{"formula": "(0001) surface of β-Si3N4 bearing 6.0 NH2 and 6.0 NH per square nanometer", "case": "loss peak (mostly the N-H stretch of weakly hydrogen-bonded NH bonded to two Si) in the infrared difference spectrum (after less before, reacting groups only, field normal to the surface, 20 cm-1 line width) of the step Mo(CO)6 → Mo(CO)5* + CO, 1.5 nm² cell", "xc": "r2SCAN+rVV10", "remark": "not checked against measurements; the product may have lower forms", "infrared intensity lost (per cell, as that of one line of the same height) [km/mol]": 22}
{"formula": "Si(100)-(2×1), with one H on each dimer atom", "case": "loss peak (mostly the Si-H stretch of SiH bonded to three Si) in the infrared difference spectrum (after less before, reacting groups only, field normal to the surface, 20 cm-1 line width) of the step Si-H* + RuCp2 → Si-Ru(C5H5)* + CpH, 1.2 nm² cell", "xc": "r2SCAN+rVV10", "remark": "not checked against measurements; this method's intensities are noisy on Si and Ge, and weak ones by twofold or more; the product may have lower forms", "infrared intensity lost (per cell, as that of one line of the same height) [km/mol]": 71}
{"formula": "amorphous SiO2 with 4.1 OH per nm²", "case": "loss peak (mostly the symmetric C-H stretch of CH3 bonded to N) in the infrared difference spectrum (after less before, reacting groups only, field normal to the surface, 20 cm-1 line width) of the step O-H* + O-Hf(C5H5)(NMe2)2* → (O)2Hf(C5H5)(NMe2)* + HNMe2 (earlier: HfCp(NMe2)3 binds at O-H and loses NMe2 as HNMe2), 1.5 nm² cell", "xc": "r2SCAN+rVV10", "remark": "not checked against measurements; one small patch, and a learned potential made the glass; the product may have lower forms", "infrared intensity lost (per cell, as that of one line of the same height) [km/mol]": 140}